DFT results

1. BaHfRhP2 (space group F222): DFT (PBEsol) V/N 21 Å³/atom
2. KGaBr$_{3}$ (space group C2/m), on the lattice of RbGaBr3: DFT (PBEsol) ε$_{∞}$ (isotropic average) 3.041, direction-averaged n(0) 1.744
3. Zr3C2 (space group P-3m1), +1.5% biaxial strain in the (11-20) plane: vdW-DF2 V/N 17 Å³/atom
4. RbGeP (space group R3m): r²SCAN+rVV10 V/N 27 Å³/atom
5. L12 Ni$_{3}$Co (space group Pm$\bar{3}$m): DFT (r2SCAN) V/N 11 Å³/atom
6. yavapaiite-type SrGeP$_{2}$O$_{8}$ (space group C2/m), +1% uniaxial strain along [010]: hybrid DFT (HSE06) calculated energy gap 6.4 eV
7. Rb$_{2}$TeO$_{3}$ (space group P321), on the lattice of Cs2TeO3: DFT (PBEsol) (remark: without LO-TO splitting) maximum zone-center phonon frequency (no LO-TO splitting) 728 cm⁻¹
8. Cd$_{5}$Hg$_{2}$S$_{6}$Se (space group Imm2), -2% uniaxial strain along [100]: DFT (PBEsol) lowest zone-centre optic mode frequency (negative when imaginary) 19.38 cm⁻¹